Computed values

When orthorhombic Nb5Rh6Ga (space group Immm) is calculated with DFT (r2SCAN), the volume per atom is 15.4 Å³ per atom.
When hexagonal Ti6FeS2 (space group P-62m) is calculated with DFT (r2SCAN), the d ln M/d ln V is 8.18 and the bulk modulus B is 146 GPa.